Compound; Space group; Case; Theory; Remark; Result
SnSi5C6; P31m, #157; -; DFT (r2SCAN); -; me* 0.38 m₀
titanium disulfide (TiS2); P-3m1, #164; +3% biaxial strain in the (0001) plane, other dimensions held; r2SCAN+rVV10; -; "strain energy 17.96 meV per atom; ⟨σ∥⟩ (tension positive) 5.028 GPa"
TaWRu2; Pmmm; -; DFT-PBEsol; -; "density of electronic states g(E) within roughly 0.2 eV on either side of the Fermi level 1.053 states/eV per atom; mean carrier speed at the Fermi energy 4.272 10⁵ m/s"
Fe3LaB4O12; R32, #155; +1.5% biaxial strain in the (0001) plane, other dimensions held; rSCAN; not the ground state; calculated VBM–CBM gap 1.47 eV